Calculated properties

## a Si vacancy near the interface of nitrided SiO2 on Si0.75Ge0.25(110) strained to Si, 2.7 Å into the Si0.75Ge0.25 from interface 1, at a site bonded to 2 Ge + 2 Si
HISS results
remark: one site in one model; one charge is only metastable; the same calculation in HSE06 missed its lab check
Fermi level position above the Si0.75Ge0.25 VBM where the stable charge state changes between -1 and -2: 1.22 eV

## a Si vacancy near the interface of HfO2/SiO2 on Si0.75Ge0.25(001) strained to Si, 1.6 Å into the Si0.75Ge0.25 from interface 4, the lower (001) face of Si0.75Ge0.25 against SiO2, at a site bonded to 4 Si
r2SCAN meta-GGA results
remark: one site in one model; includes a wider rearrangement of the stack; not converged with the cell's size; the same calculation in HSE06 missed its lab check
Fermi level position above the Si0.75Ge0.25 VBM where the stable charge state changes between 0 and -1: 0.22 eV